Computed values

crystal, space group, system, method, remark, result
orthorhombic Zn₂SiO₅(101) slab, #44, -, DFT-r2SCAN, -, surface formation energy 0.71 J/m2
Gd2MnAl4Si2, I4/mmm, (001) surface, DFT-r2SCAN, "on (001), next to Gd and Si", dissociation barrier of adsorbed H₂ (r2SCAN) 0.86 eV; r2SCAN activation energy for H₂ dissociation from the gas phase 0.767 eV; r2SCAN dissociative adsorption energy of H₂ (adjacent fragments) 0.31 eV; transition-state (TS) energy for H₂ splitting at the r2SCAN level 0.77 eV